Computed values

r2SCAN predicts that tetragonal Ba₂IrZnN in P4/mmm, #123 (-1% uniaxial strain along [110]) has a calculated bandgap energy of 0.00 eV.
HSE06 gives tetragonal CaZn₃O₄ in P4̄m2, #115 a calculated bandgap energy of 2.71 eV.
HISS gives orthorhombic CsRbCaBrI₃ in Imm2, #44 a calculated minimum direct band gap of 5.328 eV.
PBEsol gives tetragonal NbRu₂Pt in P4/mmm, #123 an elastic tensor component C13 of 227.2 GPa, an elastic tensor component C33 of 441.2 GPa, an elastic tensor component C44 of 228.2 GPa, a Poisson's ratio (Voigt–Reuss–Hill average) of 0.256, a longitudinal wave velocity of the polycrystalline aggregate of 6.166 km/s and a v_t (polycrystal) of 3.530 km/s.
r2SCAN gives tetragonal Cs₂SrZnI₂Br₄ in I4/mmm, #139 (remark: without LO-TO splitting) a highest phonon wavenumber at q = 0 (without LO–TO splitting) of 164 cm⁻¹.
SevenNet-0 (machine-learned potential) predicts that BaNi2Pb2O7 in I4/mmm (on the lattice of BaNi2Sn2O7) (remark: without LO-TO splitting) has a highest phonon wavenumber at q = 0 (without LO–TO splitting) of 640 cm⁻¹.
PBEsol predicts that rhombohedral Mg₂Hg₂Se₃Te in R3m, #160 (-1% biaxial strain in the (11-20) plane) has a ΔE vs. the undeformed cell of 1.187 meV/atom and a mean biaxial stress (tension positive) of -0.659 GPa.
r2SCAN gives trigonal CsGaCdBr₆ in P312, #149 (on the lattice of CsScCdBr6) a lowest optical phonon frequency at Γ (imaginary shown as negative) of 35.65 cm⁻¹.